Computed values

[PBEsol] Nb_2/θ-TaN(0001) with 1 ML NH occupying the next N sites, most stable isomer not lying flat on the surface (remark: an idealized termination): shortest Nb-Nb distance within the cluster = 2.32 Å, shortest distance to a surface N atom = 2.06 Å, net Bader charge on the cluster = 0.87 e, net Hirshfeld spin moment on the cluster = 1.8 μB, adhesion energy against the free cluster frozen in this shape (positive if bound) = 4.35 eV